Computed values

When CdMgZn3S2Te3 in Cm is calculated with PBEsol, the GH is 21.21 GPa, the Young's modulus (Voigt–Reuss–Hill average) is 56.14 GPa, the maximum zone-centre vibrational frequency of the computational cell is 331.7 cm^-1, the mixing energy relative to CdZn4S2Te3 and CdMg4S2Te3 in the Cm structure is -25.97 meV atom⁻¹, the Poisson's ratio (Hill) is 0.324 and the longitudinal sound speed in the polycrystalline material is 4.049 km s⁻¹.